rev-vdW-DF2//r²SCAN+rVV10 gives tBuOH adsorbed on amorphous HfO2 with 6.7 OH per nm² (adsorbed without dissociation, 0.84/nm²) (remark: not checked against measurements; one small patch, and a learned potential made the glass) an adsorption energy E_ads (negative = exothermic) of -1.02 eV.

HSE06-D3//r²SCAN+rVV10 predicts that benzotriazole adsorbed on α-cristobalite SiO2(101) with 4.9 single silanols per nm² (adsorbed without dissociation, 0.61/nm²) (remark: the same calculation in r2SCAN+rVV10 missed its lab check) has an adsorption energy E_ads (negative = exothermic) of -1.18 eV.

rev-vdW-DF2 predicts that cod adsorbed on Al-terminated θ-CuAl2(001) (cod: 1,5-cyclooctadiene) (remark: this method missed its lab check) has an E_ads (negative if bound) of -1.29 eV and a ΔEf [CH4(g)/H2(g) reference] of 6.90 eV.

RPBE//rev-vdW-DF2 gives CH3CH2OH on Ru(0001) in the presence of preadsorbed Cp (1.9 × 10¹⁴ cm⁻²) (supercell area of 1.59 nm²) (remark: the same calculation in rev-vdW-DF2 missed its lab check on clean surfaces) an E_ads (negative if bound) of 0.32 eV.

ωB97M-V//r²SCAN+rVV10 gives adsorbed AlCl3 on Si(111):H with every surface Si site bearing one H (adsorbed without dissociation, 0.87/nm²) (remark: not checked against measurements; counts from the monomer, though the vapour can be largely dimers) an adsorption energy E_ads (negative = exothermic) of -0.64 eV.

RPBE-D3//r²SCAN+rVV10 gives HfCl4 adsorbed on hydroxylated α-Al2O3(0001), with 5.1 terminal OH and 5.1 bridging OH per nm² (coverage 0.73 per nm², intact) (remark: not checked against measurements; a bond of the surface opens) an adsorption energy E_ads (negative = exothermic) of -1.53 eV.

rev-vdW-DF2//r²SCAN+rVV10 predicts that C2H4/H/Si0.5Ge0.5(100)-(2×1) with 1 ML H, i.e. one H per surface dimer atom (adsorbed without dissociation, 0.82/nm²) (remark: not checked against measurements; one random arrangement of the alloy; at best metastable, as a reacted form is lower in r2SCAN+rVV10) has an adsorption energy E_ads (negative = exothermic) of -0.16 eV.

RPA@PBEsol//r²SCAN+rVV10 gives SiH4 adsorbed on β-Si3N4(0001) with 6.0 Cl and 6.0 NH per nm² (coverage 0.67 per nm², intact) (remark: not checked against measurements) an adsorption energy E_ads (negative = exothermic) of -0.11 eV.